Formula; Space group; Case; Theory; Remark; Result
wurtzite GaN; P63mc; In on Ga's site next to Mn on Ga's site, charge 0, spin 2, about Cs symmetry, nucleus: N with 3 Ga at 1.94 Å and 1 Mn at 2.03 Å, 2.03 Å from the atom with the most spin; r2SCAN on HSE06 geometries; in a test radical the isotropic part was over 25% off the all-electron value; "isotropic ¹⁴N hyperfine coupling a 4.72 MHz; axial ¹⁴N hyperfine coupling b (A∥ = a + 2b) 0.76 MHz"
AlN; -; Li_Al–O_N center, charge 0, spin 1/2, about Cs symmetry, nucleus: N with 4 Al at 1.88 to 1.89 Å, 2.9 Å from the atom with the most spin; r2SCAN on HSE06 geometries; in a test radical the isotropic part was over 25% off the all-electron value; "isotropic ¹⁴N hyperfine coupling a 3.96 MHz; axial ¹⁴N hyperfine coupling b (A∥ = a + 2b) 2.64 MHz"
h-BN; P63/mmc; Si on B's site next to a vacancy of N, at the measured lattice, charge -1, spin 1/2, about C2 symmetry, nucleus: N with 3 B at 1.40 to 1.44 Å, 2.76 Å from the atom with the most spin, mean of 2 alike; DD-PBE0 on HSE06 geometries; -; "isotropic ¹⁴N hyperfine coupling a 2.81 MHz; axial ¹⁴N hyperfine coupling b (A∥ = a + 2b) 1.29 MHz; quadrupole coupling eQVzz/h of ¹⁴N 0.59 MHz; net spin on the atom (in its Voronoi cell) 0.018 electrons"